Ca2Ag4Al5 (space group Fmmm), neutral native Ca interstitial, pure-element reservoirs, 33-atom supercell | vdW-DF2 (remark: doubtful: it includes the strain energy of another functional's geometry) | formation energy 1.06 eV
Cs2PdI2Br4 (space group I4/mmm), S dopant on a Br site, 1 of 16 replaced | PBEsol | calculated energy gap between occupied and unoccupied states 0.000 eV
BaCaS2 (space group P6_3/mmc), Na dopant on a Ca site, 1 of 8 replaced | r2SCAN | lattice parameter along the a axis 4.247 Å | unit-cell edge length c 14.16 Å | mean dopant-site bond length (CN = 6) 2.978 Å | relative change in volume per atom 0.375 %
Hf2PdSi2 (space group C2/m), As substituting for Si (next to 5 Hf, 3 Pd and 1 Si), 1 in 12 | BEEF-vdW (remark: doubtful: it includes the strain energy of another functional's geometry) | energy of substitution 0.67 eV